| Crystal | Space group | Functional | Result |
|---|---|---|---|
| Ni₂CrTi₃P₆O₂₄ | No. 146 | r2SCAN+U | elastic modulus c15 0.5 GPa |
| Au₃Fe | No. 123 | DFT (r2SCAN) | ε″ (interband, 3 eV) 8.6; ε″ (interband, 5 eV) 6.0 |
| Fe₂Ba₂LiN₃ | No. 15 | DFT (r2SCAN) | Vzz at the Li nucleus -0.54 ×10²¹ V/m²; ηQ(Li) 0.05; magnitude of CQ(Li) 0.527 MHz; highest Li NQR frequency 0.263 MHz; Vzz at the Ba nucleus -10.8 ×10²¹ V/m²; ηQ(Ba) 0.30 |
| Ta2MnB2 | P4/mbm | DFT (r2SCAN) | cell volume per atom 11 Å^3/atom |